amorphous HfO2 with 6.7 F per nm², surface Hf atom (bonded to 5 O and F, and to C of the adsorbate; 3.3 Å below the adsorbate-free surface's top heavy atom) beside intact adsorbed AlEt3, coverage 0.84 per nm²
functional: PBEsol ΔSCF on r²SCAN+rVV10 geometries
remark: its lab check passed, but had no case like this; one small patch, and a learned potential made the glass; the surface is metastable, as it has a lower form; less sure for a transition metal in a compound
core-level Hf 4f7/2 binding-energy shift (relative to the substrate's own line): 0.63 eV

alpha-quartz silicon dioxide, Hf-on-Si substitution next to interstitial Na, charge +1, atom: Na with 6 O at 2.23 to 2.48 Å and 2 Si at 2.81 to 2.87 Å, part of the defect
functional: r²SCAN ΔSCF
remark: such values missed their lab check, which had only other elements
core-level Na 1s binding-energy shift (relative to interstitial Na at charge +1): 0.01 eV
initial-state part of the Na 1s shift (relative to interstitial Na at charge +1): 0.03 eV
final-state (screening) part of the Na 1s shift (relative to interstitial Na at charge +1): -0.02 eV